DFT results

orthorhombic MoMg₃N₄ (space group Pmn2₁, orthorhombic)
functional: Boltzmann equation in r²SCAN
share of the lattice thermal conductivity that is tunnelling between modes at 300 K by the Boltzmann equation in r2SCAN: 0.68 %
ratio of the best direction's lattice thermal conductivity to the worst's at 300 K by the Boltzmann equation in r2SCAN: 1.27
lattice thermal conductivity in r2SCAN at 300 K in the worst direction: 34.0 W/(m K)
mean width of the phonons, as a share of their frequency, at 300 K by the Boltzmann equation in r2SCAN: 0.66 %
mean lattice thermal conductivity at 300 K by the Boltzmann equation in r2SCAN: 39.43 W/(m K)